Calculated properties

PBEsol ΔSCF on r2SCAN+rVV10 geometries predicts that a surface Pt atom (bonded to 9 Pt, and to F of the adsorbate; level with the adsorbate-free surface's top heavy atom) beside the adsorbed product of the step MoF6 → MoF5* + F* on adsorbate-free Pt(111) (adsorbed at an areal density of 0.94/nm²) (remark: its lab check passed, but had no case like this; the program warned about the relaxation's electronic state; the product may have lower forms) has a BE(Pt 4f7/2) relative to the Fermi edge with single-line experimental calibration of 71.43 eV and a Pt 4f7/2 BE shift from the substrate signal of 0.37 eV.